Calculated properties

According to HSE06, Te substituting for Sn in ilmenite CdSnO3 (R-3) (1 in 8) has a computed largest energy gap near the Fermi level of 1.588 eV and a computed occupied-unoccupied gap of 1.588 eV. When undoped CdSnO3 (ilmenite, R-3) is measured, the band gap is 3.07 eV.